First-principles data

## lanthanum gallium selenide (La₃GaSe₆) (Cmc2₁, orthorhombic)
HSEsol results
formation energy: -1.9 eV per atom

## calcium magnesium zinc oxide (Ca₇MgZn₈O₁₆) (Cm, monoclinic)
r2SCANh results
formation energy: -2.4 eV per atom

## calcium magnesium iridium oxide (Ca₇MgIr₁₆O₄₈) (P-1, triclinic)
r2SCAN results
formation energy: -1.4 eV per atom

## RhIr7 (Fm-3m)
r2SCAN results
formation energy: 0.0 eV per atom

## Nd2CoGe2 (C2/m)
PBEsol results
formation energy: -0.7 eV per atom

## S₂Sc₃Se₂ (C2/m, monoclinic)
r2SCAN+rVV10 results
formation energy: -2.1 eV per atom

## ordered Mg₀.₂₅Hg₀.₅Cd₀.₂₅S (I-42m, tetragonal)
HSEsol results
formation energy: -0.7 eV per atom

## Ag₂CdSe₂SiTe₂ (C2, monoclinic)
r2SCAN+rVV10 results
formation energy: -0.3 eV per atom

## ordered Mg₂Ge₀.₅Si₀.₅ (R-3m, rhombohedral)
r2SCAN results
formation energy: -0.3 eV per atom

## sodium manganese carbonophosphate (P2₁/m, monoclinic)
r2SCAN+U+rVV10 results
formation energy: -2.2 eV per atom

## intermetallic Ti₃Nb₂Ga₃ (P6₃/mcm, hexagonal)
r2SCAN results
formation energy: -0.4 eV per atom

## intermetallic TaPd (P4/nmm, tetragonal)
r2SCAN results
formation energy: -0.4 eV per atom

## KHg(OCN)3 (Pnma)
r2SCAN+rVV10 results
formation energy: -0.6 eV per atom

## La3SbS6 (P21)
r2SCAN+rVV10 results
formation energy: -1.9 eV per atom

## LaGaSe2 (Cmcm)
r2SCAN results
formation energy: -1.6 eV per atom

## sodium aluminum telluride (NaAlTe₂) (I4/mcm, tetragonal)
HSE06 results
formation energy: -0.8 eV per atom

## barium digermanide (Pnma, orthorhombic)
HSE06 results
formation energy: -0.6 eV per atom

## lutetium silicide (Lu₅Si₄) (P4₁2₁2, tetragonal)
r2SCAN results
formation energy: -0.8 eV per atom

## Cu₁₂MgSc₁₂Se₃₆Sr₁₁ (Imm2, orthorhombic)
r2SCAN results
formation energy: -1.7 eV per atom

## Sc5Si2Sb2 (Cmce)
r2SCAN results
formation energy: -1.0 eV per atom

## intermetallic SrMg₆Zn₃ (P2₁/m, monoclinic)
r2SCAN+rVV10 results
formation energy: -0.1 eV per atom

## silver manganese gallium oxide (Ag₈MnGa₇O₁₆) (C2/m, monoclinic)
HSE06 results
formation energy: -1.3 eV per atom

## ScSnO (P4/nmm)
r2SCAN results
formation energy: -2.2 eV per atom

## In₃PS₃ (Pmn2₁, orthorhombic)
r2SCAN+rVV10 results
formation energy: -0.6 eV per atom

## ZrNCl (R-3m)
r2SCAN+rVV10 results
formation energy: -2.2 eV per atom

## erbium cobalt boride (Er₃Co₁₁B₄) (P6/mmm, hexagonal)
r2SCAN results
formation energy: -0.3 eV per atom

## PtTl2 (I4/mcm)
r2SCAN+rVV10 results
formation energy: -0.1 eV per atom

## tantalum niobium carbide (TaNbC) (P3m1, trigonal)
r2SCAN results
formation energy: -0.6 eV per atom

## scandium nickel silicide (ScNi₄Si) (Cmmm, orthorhombic)
r2SCAN results
formation energy: -0.6 eV per atom

## johannsenite (CaMnO₆Si₂)
HSE06 results
formation energy: -2.8 eV per atom
experiment: formation enthalpy -2947.2 kJ/mol (clinopyroxene, 298 K)

## calcium zinc zirconium oxide (Ca₂₃ZnZr₄O₃₂) (Amm2, orthorhombic)
r2SCAN0 results
formation energy: -3.3 eV per atom

## platinum hafnium sulfide (Pt₁₁HfS₂₄) (R-3, rhombohedral)
rev-vdW-DF2 results
formation energy: -0.5 eV per atom